Calculated properties

Q: What does HSE06 hybrid DFT give for a Hf atom (bonded to 5 O at 1.98 to 2.05 Å; 2.9 Å from the defect's centre; 1.2 Å into the amorphous HfO2 from the interface) at an O vacancy with added 2 H (charge +4; 1.0 Å into the amorphous InGaZn4O7 from the interface) in a stack of amorphous InGaZn4O7 with an amorphous HfO2 overlayer (remark: one small model of the interface; includes a wider rearrangement of the stack; the passivant doesn't stay bonded at the defect)?
A: The Hf IAO charge (ground state) is 1.45 e.

Task: estimate the rev-vdW-DF2 result for CO2 adsorbed on Ir(211) precovered with 7.3 CO per nm² (1.09 nm² cell) (remark: the layer rearranges into a lower form than its reference).
Answer: nearest-neighbour O_ads–Ir_surf distance 2.12 Å, nearest-neighbour C_ads–Ir_surf distance 2.03 Å and O-C bond length of the adsorbed species 1.27 Å

Q: What does r2SCAN meta-GGA give for (0001) cleavage through a layer of substitutional Ta on Ru sites in hexagonal Ru (P6_3/mmc, hexagonal) (15.79 Ta atoms/nm² (1 per primitive in-plane cell), charge-neutral supercell, cleaved between atomic layers 2.13 Å apart) (remark: may be of another magnetic state)?
A: The decohesion stress at 2.2 Å opening without atomic relaxation is 8.14 GPa.

Task: estimate the r2SCAN-D4//ωB97X-D3(BJ) result for the prereaction complex for the ligand exchange Ta(C2H5)(CH3)3Cl(g) + Zn(C2H5)2(g) → Ta(C2H5)2(CH3)3(g) + Zn(C2H5)Cl(g) (multiplicity: singlet) (remark: not checked against measurements).
Answer: 298 K enthalpy referenced to the isolated reactants -19.6 kJ mol⁻¹

Q: What does r2SCAN molecular dynamics give for one impact of a neutral 50 eV Ar atom on fluorinated monoclinic HfO2(-111), with 18.3 F per nm², after adding 6.1 HF per nm² (perpendicular incidence, target point 0.1 Å from the highest Hf, line 1.11 Å from F lying 1.6 Å above the top and 1.72 Å from F lying 1.2 Å above the top, substrate at 0 K) (remark: one trajectory, not a mean)?
A: The max. Ar depth relative to the highest host atom (positive below, negative above) is -1.42 Å, the projectile–F distance of closest approach is 1.57 Å, the projectile–H distance of closest approach is 2.07 Å and the projectile–Hf distance of closest approach is 1.55 Å.

Q: What does PBEsol on rescaled r2SCAN geometries give for (111) cleavage through a layer of substitutional S on Cu sites in cubic Cu (Fm-3m, cubic) (18.09 S atoms/nm² (1 per primitive in-plane cell), charge-neutral supercell, cleaved between atomic layers 2.06 Å apart) (remark: not checked against measurements)?
A: The change in unrelaxed cleavage energy per S atom with respect to the pristine crystal is -0.66 eV, the maximum traction under rigid separation (estimated at the r2SCAN peak-traction opening) is 11.6 GPa and the relative shift of the maximum traction from the pure-crystal value, estimated at the opening of maximum traction in r2SCAN is -51.0 %.

Task: estimate the RPBE at r2SCAN's lattice result for the V_Se-N_Se complex in zinc-blende ZnSe (defect charge -1, Cs point symmetry) (remark: the structure may be metastable in r2SCAN).
Answer: ⟨d(N–Zn)⟩ (defect N, 4 neighbors, 64-site cell, 1 k-point) 1.975 Å

Q: What does r2SCAN on HSE06 geometries give for Bi incorporated on the Al sublattice in sapphire (alumina) (charge +1, spin 1/2, about C3 symmetry, nucleus: O with 3 Al at 1.87 to 2.01 Å and 1 Bi at 2.22 Å, 2.22 Å from the atom with the most spin, mean of 3 alike) (remark: in a test radical the isotropic part was over 25% off the all-electron value)?
A: The Fermi contact hyperfine coupling a_iso of ¹⁷O is -21.5 MHz and the ¹⁷O dipolar hyperfine coupling T (A∥ = a_iso + 2T) is -10.6 MHz.

Task: estimate the HSE06 hybrid DFT result for the Cu_i-S_O complex in quartz (SiO2) (P3_221, trigonal) (charge 0, spin 1/2, about C1 symmetry, nucleus: Cu with 2 O at 2.15 to 2.22 Å, 1 S at 2.22 Å and 1 Si at 2.26 Å, part of the defect and with the most spin) (remark: transition-metal guests' couplings missed their lab check; this charge is never the stable one; much of the isotropic part may be the PAW potential's error; the orbital term is left out, and may be large).
Answer: ⁶³Cu A-tensor eigenvalue with the smallest absolute value 1176 MHz, intermediate-magnitude principal value of the ⁶³Cu hyperfine tensor 1280 MHz, principal copper-63 hyperfine component of greatest magnitude 1438 MHz and core-polarization contribution to the isotropic hyperfine coupling constant of ⁶³Cu -9.96 MHz

Task: estimate the r2SCAN+rVV10 result for a 5-atom Ru cluster on bare monoclinic WO3(001) (lowest heaped or upright form).
Answer: shortest Ru-Ru distance in the cluster 2.28 Å, minimum distance to surface O atoms 2.00 Å, net Bader charge of the cluster 1.81 e, net Hirshfeld spin moment of the cluster 3.5 Bohr magnetons and cluster adhesion energy referenced to the unrelaxed gas-phase cluster in its supported shape (positive means bound) 8.43 eV

Q: What does rev-vdW-DF2 give for the reaction SiH3CH3* → SiH2CH3* + H* on Si-terminated C54-TiSi2(111) precovered with 8.8 Br per nm² (1.36 nm² cell) (remark: the layer has a lower arrangement that the search missed; the surface itself rearranges; the search may have missed a lower arrangement of the layer; may include a further rebuilding of the surface; the layer is metastable)?
A: The length of the breaking Si-H bond in the transition state is 1.86 Å, the abs(ν_imag) at the TS, rigid slab is 723 1/cm, the net Bader charge of the adsorbate at the transition state is -0.21 e and the ZPE difference between transition state and initial state is -0.05 eV.

Task: estimate the rev-vdW-DF2 result for an ordered monolayer of the thiol C6H6S (R-SH → RS* + ½ H2, R = phenyl) on bare NiAl(110) (3.46 molecules per nm², 2 per cell) (remark: this kind of calculation missed its lab check; such changes were mostly too negative).
Answer: Φ_coated − Φ_uncoated -1.15 eV

Q: What does HSE06 hybrid DFT give for C on O's site with added H near the interface of amorphous SiO2 on β-Ga2O3(-201) (3.2 Å into the β-Ga2O3 from interface 1) (remark: one site in one model; includes a wider rearrangement of the stack; an unsure charge correction; its depth differs with its charge; the passivant doesn't stay bonded at the defect; not checked against measurements)?
A: The binding energy (positive if bound) relative to interstitial H 5.2 Å into the β-Ga2O3 (Fermi level at the VBM of β-Ga2O3) is 2.35 eV.

Task: estimate the harmonic transition-state theory on optB88-vdW//rev-vdW-DF2 result for the reaction TiCpCl3* + H* → TiCpCl2* + HCl* on Si/Ti-terminated Ti5Si3(0001) (remark: the same calculation in rev-vdW-DF2 missed its lab check on barriers; the program warned about an electronic state; the path's real top is probably higher; only an estimate, as no saddle converged).
Answer: log₁₀(k1/s⁻¹), forward step, per site with θ = 1 for each adsorbed reactant, T = 200 °C -4.7, log₁₀(k1/s⁻¹), forward step, per site with θ = 1 for each adsorbed reactant, T = 300 °C -1.4 and log₁₀(k1/s⁻¹), forward step, per site with θ = 1 for each adsorbed reactant, T = 400 °C 0.9

Q: What does TASK on r2SCAN geometries give for MgZnO2, Pmc2₁ phase, with 6.25% of Zn replaced by Mo (1.3 × 10^21 cm^-3) (ordered alloy, periodic array of neutral dopants, at the undoped r2SCAN lattice, site symmetry 1, no spin-orbit coupling) (remark: not checked against measurements; another form is close in energy, and other methods may prefer it)?
A: The band centre of the majority-spin Mo d states in the conduction band above the VBM is 4.54 eV, the E_min(Mo d, majority spin, CB) − E_VBM is 4.40 eV, the upper band edge of the majority-channel Mo d states in the conduction band relative to the VBM is 4.67 eV, the filling fraction of the majority-spin Mo d state in the conduction band is 0.0 % and the Mo site-projected fraction of the majority-channel Mo d-like CB states is 61 %.

Q: What does rev-vdW-DF2//r2SCAN+rVV10 give for the reaction Ga(C2H5)3(g) → Ga(C2H5)2* + C2H5* (dissociative adsorption; Ga(C2H5)2 goes to the Si rest atom and C2H5 to the Si adatom) at an adatom and the nearest rest atom (bare Si and bare Si) on clean Si(111)-2×2 adatom surface (periodic surface cell, 1.54 nm²) (remark: not checked against measurements)?
A: The adsorption energy prior to reaction, negative for binding is -1.32 eV and the reaction energy from separated reactants to product is -2.58 eV.